{"compound": "BaGaIn₂NaP₄", "space_group": "P4̄2m", "method": "LDA", "remark": "doubtful: it includes the strain energy of another functional's geometry", "energy of mixing from NaBaIn3P4 and NaBaGa3P4 in the P-43m structure [meV/atom]": -14.74}